Calculated properties

## NbMoSe4 (P-3m1), neutral Se vacancy (site 1 of 4), 36-atom cell
PBE+D3(BJ) results
remark: doubtful
density of states within about 0.4 eV of the Fermi level: 0.379 states/eV per atom

## WTi3Si2Ge2 (Pm), silicon-site antimony (next to 6 Si, 5 Ti and 1 W), 1 of 8 replaced
r2SCAN+SOC results
density of states within about 0.4 eV of the Fermi level: 0.530 states/eV per atom

## Hf6NiSb2 (P31m), antimony-site indium, 1 of 6 replaced
DFT-r2SCAN results
density of states within about 0.4 eV of the Fermi level: 0.639 states/eV per atom

## SnGe (F-43m)
rev-vdW-DF2 results
density of states within about 0.4 eV of the Fermi level: 0.084 states/eV per atom

## LaY3Se4 (Pm-3m), lanthanum-site strontium, 12.5% Sr doping
DFT-r2SCAN results
density of states within about 0.4 eV of the Fermi level: 0.506 states/eV per atom

## W2Mo (P-3m1), neutral antisite molybdenum on the tungsten sublattice, 27-site supercell
DFT (LDA) results
density of states within about 0.4 eV of the Fermi level: 0.537 states/eV per atom

## TaNb2AlCN3 (Pmm2)
LDA (VWN) results
density of states within about 0.4 eV of the Fermi level: 0.339 states/eV per atom

## NbWS4 (P-6m2), Br substituting for S (next to 3 W), 1 in 16
DFT-r2SCAN results
density of states within about 0.4 eV of the Fermi level: 0.349 states/eV per atom

## Fe5Co2PtNi2 (P4mm), iron-site gold (next to 4 Co, 4 Fe and 4 Ni), 20% Au doping
vdW-DF2 results
density of states within about 0.4 eV of the Fermi level: 0.868 states/eV per atom
spin polarisation near the Fermi level: -58.36 %
net spin moment of the cell: 15.77 μB
largest spin moment on one atom: 2.821 μB

## ordered Hf0.5Ti0.5N (P4/mmm), nitrogen-site chlorine (next to 4 Hf and 2 Ti), 1-in-16 doping, with +2% equibiaxial strain parallel to (001)
LAK results
density of states within about 0.4 eV of the Fermi level: 0.405 states/eV per atom

## Nb3AlC2 (P63/mmc), Ga substituting for Al, 16.7% Ga
DFT-PBE results
density of states within about 0.4 eV of the Fermi level: 0.295 states/eV per atom

## AuInSn2 (P-6m2), gold-site zinc, 12.5% Zn doping
DFT-PBEsol results
density of states within about 0.4 eV of the Fermi level: 0.448 states/eV per atom

## B20 NiSi (P213), Sb substituting for Si, 1 in 16
DFT-PBEsol results
density of states within about 0.4 eV of the Fermi level: 0.394 states/eV per atom

## ordered HfSe1.5Te0.5 (P3m1), selenium-site antimony (site 2 of 3), 1 of 12 replaced
PBE+D3(BJ) results
density of states within about 0.4 eV of the Fermi level: 0.261 states/eV per atom

## Lu5Sc3Te (P-62m)
WC results
density of states within about 0.4 eV of the Fermi level: 1.101 states/eV per atom

## Zr2N (P42/mnm), S substituting for N, 1 in 8
DFT-PBEsol results
density of states within about 0.4 eV of the Fermi level: 0.495 states/eV per atom